Calculated properties

We ran PBEsol on polar Pca2₁ HfO$_{2}$ containing Gd on 12.5% of cation sites together with compensating O-site vacancies on 3.12% of O sites (Hf$_{28}$Gd$_{4}$O$_{62}$ SQS (one configuration), (111) film, in-plane strain -2% biaxial, single domain, long axis labelled 1, polarization axis labelled 3 with its sense taken from the fluorite parent) (remark: not checked against measurements) and found that its d$_{33}$,eff of a clamped film along the film normal is -2.40 pm/V.
When the gas-phase ion-pair formation e⁻ + HfCl2(OEt) → HfCl2⁻ + OEt⁺ (rearranged) + e⁻ is calculated with r2SCAN-D4//ωB97X-D3(BJ) (remark: not checked against measurements), the thermodynamic threshold (T = 0 K) is 10.51 eV.
We ran PBEsol on an ordered alloy with boron at a site fraction x = 1/32 on the silicon sublattice of silicon (Si) (space group Fd$\bar{3}$m) (Si$_{31}$B (I$\bar{4}$3m), uncharged cell, pure shear stress on (111) along [11$\bar{2}$], other stresses zero) and found that its shear stress based on instantaneous area at a shear strain γ of 21% is 6.38 GPa, its shear stress based on instantaneous area at a shear strain γ of 24.5% is 6.58 GPa, its shear stress based on instantaneous area at a shear strain γ of 28% is 6.82 GPa and its shear stress based on instantaneous area at a shear strain γ of 31.5% is 6.59 GPa.
When the gas-phase dissociation HfCl4(SMe2)⁺ → HfCl3(SMe2) + Cl⁺ is calculated with ωB97M-V//ωB97X-D3(BJ) (remark: not checked against measurements), the E$_{diss}$ at 0 K is 9.10 eV.
We ran RPBE//r2SCAN+rVV10 on the reaction MoCl3* → MoCl2* + Cl* (further dissociation; following MoCl5 → MoCl4* + Cl* and then MoCl4* → MoCl3* + Cl*; the grafted Mo is bonded to four Cu of the surface) on bare Cu(111) facet (surface cell area 0.88 nm²) (remark: not checked against measurements) and found that its E$_{a}$ is 0.38 eV.
We ran PBEsol ΔSCF on r2SCAN+rVV10 geometries on a surface W atom (bonded to 10 W, and to B and 2 Cl of the adsorbate; 0.2 Å above the adsorbate-free surface's top heavy atom) beside reacted BCl3 (split into BCl (on W) and 2 × Cl (on W)) on bare W(110) (coverage 0.88 per nm²) (remark: its lab check passed, but had no case like this; other products may be lower) and found that its E$_{B}$(W 4f7/2) (E$_{F}$ = 0, calibrated to one experimental line) is 31.51 eV and its ΔBE(W 4f7/2) vs. the substrate peak is 0.12 eV.
We ran HISS + transition-state theory with a kT/h prefactor on a Si dangling bond (backed by three Si, a centre of the Pb family) near the interface of SiO2 on Si(001) (model 2) (1.1 Å into the Si from interface 1, total charge 0, reaction: Si-H → H in one of that atom's back bonds) (remark: one path at one site in one model; the same calculation in HSE06 missed its lab check) and found that its common logarithm of the forward rate coefficient in s⁻¹, with zero-point correction, at 125 °C is -10.0, its common logarithm of the forward rate coefficient in s⁻¹, with zero-point correction, at 400 °C is -0.4, its decadic logarithm of the ZPVE-corrected rate constant of the reverse reaction in s⁻¹ at 125 °C is 9.6 and its decadic logarithm of the ZPVE-corrected rate constant of the reverse reaction in s⁻¹ at 400 °C is 11.2.
We ran rev-vdW-DF2//r2SCAN+rVV10 on the reaction O-H* + RuCpEt(CO)2 → O-RuEt(CO)2* + CpH (RuCpEt(CO)2 = dicarbonyl(cyclopentadienyl)(ethyl)ruthenium) on amorphous SiO2 with 4.1 OH per nm² (1.45 nm² cell) (remark: r2SCAN+rVV10 missed its lab check on barriers; one patch of a glass that a learned potential made; the adsorbed and transition states count from slightly different forms of the surface; the reference surface relaxed to a lower form; the slab has a lower form) and found that its energy barrier with respect to the adsorbed state is 1.40 eV.
When Pt$_{5}$Ca (space group P6/mmm) (crystal structure from r2SCAN) is calculated with PBEsol, the product of bulk resistivity and electron mean free path for current along a, with constant mean free path is 14.2 ×10⁻¹⁶ Ω m², the product of bulk resistivity and electron mean free path for current along c, with constant mean free path is 8.54 ×10⁻¹⁶ Ω m² and the ratio λ/⟨σ⟩ of mean free path to direction-averaged conductivity (constant λ) is 11.6 ×10⁻¹⁶ Ω m².
We ran r2SCAN + transition-state theory on an O vacancy in amorphous InGaZnO4 (cooled at 270 K/ps) (168-atom sample no. 5) (remark: a learned potential made the glass; not checked against measurements; corrected for the glass's own relaxation; a lower path may be missing) and found that its log10 D (cm²/s) at 100 °C, q = +2 is -15.2, its log10 D (cm²/s) at 200 °C, q = +2 is -12.6, its log10 D (cm²/s) at 300 °C, q = +2 is -11.0 and its log10 D (cm²/s) at 400 °C, q = +2 is -9.8.
We ran HSE06 on monoclinic (P21/c) Hf0.5Zr0.5O2 with N on 1.56% of the anion sites and F on 1.56% of the anion sites (relaxed lattice parameters and positions (zero stress), one Hf$_{16}$Zr$_{16}$O$_{62}$NF SQS, no configurational averaging) (remark: not checked against measurements) and found that its calculated band-gap energy (counting any defect levels) is 5.17 eV.
We ran r2SCAN+rVV10 on ferroelectric orthorhombic (Pca2_1) HfO$_{2}$ with 3.12% uncompensated oxygen vacancies (per O site) (epitaxial (001) film, in-plane biaxial strain of +2%, Hf$_{32}$O$_{62}$ supercell) (remark: not checked against measurements) and found that its tr(ε^S)/3 (static, relative) is 23.3, its ε$_{⊥}$ (static, normal to the film plane, fixed strain) is 23.1, its ε$_{∞}$ (mean) is 5.09, its static dielectric constant along the long a axis at fixed strain is 20.6, its static dielectric tensor component ε$_{22}$ at constant strain is 26.1 and its clamped static relative permittivity along the polar axis c is 23.1.
When the second transition state in the aqueous cleavage of the Si-Ge bond of Si(OH)3-GeH3 (a cluster model of SiGe) by HF2⁻ (3 further explicit waters, etchant at 1 mol/L, associative path; at this point: Si-Ge breaks and H transfer) is calculated with ωB97M-V/SMD//B3LYP-D4, the WBI of the Si–Ge bond to the leaving group is 0.30, the intrinsic atomic orbital partial charge on the central silicon atom is 1.88 e and the intrinsic atomic orbital (IAO) charge of the departing germanium is -0.33 e.
When an O atom (bonded to 3 In; 2.92 Å from the defect) at an O vacancy holding one H (charge -1; as H on metal; the missing O was bonded to 3 In and 1 Zn; nearest metals In at 1.7 Å, Zn at 2.1 Å, In at 2.5 Å, In at 2.6 Å and In at 3.4 Å) in amorphous In-Ga-Zn oxide (In:Ga:Zn = 5:1:3) is calculated with HSE06 on r2SCAN geometries (remark: such values missed their lab check; a learned potential made the glass; it may ionize in a larger cell; metals trap two of the electrons, and in HSE06 such forms are almost never as stable as charge +1), the ¹⁷O NMR quadrupolar coupling parameter C_Q is 4.96 MHz.
We ran DD-r2SCAN on Ge$_\text{N}$ in wurtzite gallium nitride (global-minimum configuration found for each charge state) (remark: not checked against measurements) and found that its minimum principal component of the elastic dipole tensor for q = 0 (positive = expansive) is 18.2 eV, its middle principal value of the elastic dipole tensor P$_{ij}$ at q = 0 (positive = expands the crystal) is 25.0 eV and its elastic dipole tensor, max. principal value (q = 0, > 0 for expansion) is 27.1 eV.
When the reaction Si-O + HF → Si-F + H-O of one molecule with one Si-O bond in Zn$_{2}$SiO$_{4}$ (amorphous) (lowest identified by screening such bonds) is calculated with rev-vdW-DF2 on r2SCAN+rVV10 geometries (remark: barely checked against measurements; a learned potential made the glass; probably about 0.2 eV too low, to judge by coupled cluster on molecules; the search is unsure in glasses with a metal; the molecule may have easier ways to react; a higher saddle may lie on the way), the energy of the transition state with respect to the separated reactants (free molecule and glass) is -0.45 eV.
When gaseous Si(SiH3)F2 (name: difluoro(silyl)silicon) is calculated with binary-encounter-Bethe (BEB) theory on Hartree-Fock orbitals with an ωB97M-V threshold (remark: not checked against measurements), the total ionisation cross section σ$_{ion}$ for 70 eV electrons is 8.43 Å², the total ionisation cross section σ$_{ion}$ for 100 eV electrons is 8.31 Å², the total ionisation cross section σ$_{ion}$ for 200 eV electrons is 6.77 Å², the total ionisation cross section σ$_{ion}$ for 500 eV electrons is 4.09 Å² and the total ionisation cross section σ$_{ion}$ for 1000 eV electrons is 2.51 Å².
When the (Va$_\text{Ge}$ + C$_\text{Ge}$) complex in diamond-cubic germanium (M$_{tot}$ = 2 μ_B at q = -2, M$_{tot}$ = 1 μ_B at q = -3) is calculated with DD-r2SCAN (remark: the spin is unsure; less sure for a partly filled level; depends on the cell's size; such values missed their lab check), the 0 K emission peak width (FWHM) for capture of a VBM hole by the -3 charge state is 0.06 eV.
We ran PBEsol on 5-atom Au nucleus on a substrate-free MoS$_{2}$ monolayer with one S vacancy for every 16 top S sites (lowest-energy structure found, unreacted with the surface) (remark: the same calculation in r2SCAN+rVV10 missed its lab check) and found that its energy per metal atom referenced to the bulk phase of the metal is 0.93 eV and its E$_{bind}$ per atom, free-atom reference (positive = stable) is 2.80 eV.
When the gas-phase silylation reaction Ir(CH$_{2}$CHCH$_{2}$)(CO)$_{3}$ + SiH$_{4}$ → Ir(SiH$_{3}$)(CO)$_{3}$ + CH$_{3}$CHCH$_{2}$ is calculated with ωB97X-D3(BJ), the r(Ir–C) of the reacting bond in the first reactant is 2.13 Å, the Mayer bond index for the Ir-C bond that reacts in the first reactant is 1.79, the Hirshfeld stockholder charge of the first reactant's iridium atom is 0.07 e, the second reactant's reacting H–Si bond length is 1.48 Å and the second-reactant Mayer bond order for the H–Si bond that undergoes reaction is 0.96.
When the removal of one surface atom as Ru(g) on O/Ru(0001) with 7.9 O atoms nm⁻² adsorbed on the originally clean surface (surface unit cell of 0.76 nm²) is calculated with RPBE//r2SCAN+rVV10 (remark: not checked against measurements; an upper bound), the E$_{rem}$, lowest value among the sites found, any ligands sourced from the surface is 6.93 eV.
We ran r2SCAN on Cd$_\text{Zr}$ in monoclinic zirconia (global-minimum configuration found for each charge state) (remark: not checked against measurements) and found that its relaxation volume for q = -2, E$_{F}$ at the VBM is 8.2 Å³, its Ω$_{rel}$ for q = -2 with E$_{F}$ at the conduction-band minimum is 8.0 Å³, its slope of defect formation energy vs. (001) biaxial tensile strain, charge state -2, Fermi level at VBM is -178 meV/% and its linear coefficient of E$_{f}$(ε) for uniaxial stress in the [100] direction, ε > 0 in tension, charge state -2, ε$_{F}$ at the VBM is -107 meV/%.
We ran a mean-field microkinetic model on r2SCAN+rVV10//rev-vdW-DF2 (worse than guessing on published processes) on the thermal ALD cycle IrH(CO)$_{4}$ / purge / O$_{2}$ / purge for Ir on Ir(111) (doses: 10 Pa for 2 s then 100 Pa for 10 s, with 5 s purges) (remark: this model missed its lab check; the model has no sink for the precursor's carbon, so any that stays limits growth; no sign that the precursor is stable) and found that its upper temperature limit of the ALD window (scanned from 50 to 400 °C) is 100 °C.
When tetrakis(dimethylamido)hafnium adsorbed on a full inhibitor layer of acetylacetone (enol) (bound by Hacac + NH2* → C5H7O2* + NH3; 3.4 per nm²), less one molecule per cell, on amorphous Si$_{3}$N$_{4}$ with surface densities of 4.3 NH$_{2}$ and 4.3 NH per nm² (1.16 nm² surface unit cell) is calculated with HSE06-D3(BJ)//r2SCAN+rVV10 (remark: not checked against measurements; one patch of a glass that a learned potential made; the slab has a lower form), the adsorption energy of the intact molecule, negative when bound is -0.93 eV.